First-principles data

Calculations on CdS₂O₆F₂ (P-3, trigonal) with a fit to the RPA's screening (on r2SCAN's bands) yield a reciprocal screening length of 1.40 Å⁻¹.
With a fit to the RPA's screening (on r2SCAN's bands), we obtain for BaSi4O9 (P-6c2) a reciprocal screening length of 1.42 Å⁻¹.
Calculations on Cs₂PbBr₆ (Fm-3m, cubic) with a fit to the RPA's screening (on r2SCAN's bands) yield a reciprocal screening length of 1.16 Å⁻¹.
Calculations on AsTeS2 (P1) with a fit to the RPA's screening (on r2SCAN's bands) yield a reciprocal screening length of 1.12 Å⁻¹.
With a fit to the RPA's screening (on r2SCAN's bands), we obtain for rocksalt SrO (Fm-3m, cubic) a reciprocal screening length of 1.39 Å⁻¹.
With a fit to the RPA's screening (on r2SCAN's bands), we obtain for BSe (R-3m, rhombohedral) a reciprocal screening length of 1.30 Å⁻¹.